r2SCAN meta-GGA predicts that tetragonal double perovskite Sr2CdWO6 has a distance to the next valence band of 0.09 eV.